Computed values

r2SCAN+rVV10 run on MnFeO3 (space group Pnma, #62) finished: volume per atom = 10.9 Å3/atom
DFT-PBE run on Sc4Zr3O12 (space group R3, #146) finished: volume per atom = 11.9 Å3/atom
DFT-r2SCAN run on KPt3Si (space group Cmcm) finished: net magnetic moment μ = 0.00 Bohr magnetons per atom
r2SCAN+U+rVV10 run on Fe(OH)3·H2O (space group Pc, #7) finished: formation energy per atom = -1.21 eV/atom
G0W0@r2SCAN, before the exciton run on Sr2PCl (space group R-3m, #166) finished: calculated Eg (G0W0, no excitonic correction) = 2.85 eV
DFT-PBE run on Li2EuTe2 (space group P-3m1, #164) finished: volumetric mass density = 4.98 g/cm³, energy relative to the most stable decomposition products = 7 meV/atom, energy of cohesion = 3.30 eV/atom
r2SCAN+rVV10 run on LiOsO4 (space group C2/m, #12) finished: net magnetic moment μ = 0.00 Bohr magnetons per atom
r2SCAN+rVV10 run on TlSnI3 (space group Cmcm, #63) finished: volumetric mass density = 5.93 g/cm³, energy relative to the most stable decomposition products = -5 meV/atom, energy of cohesion = 2.65 eV/atom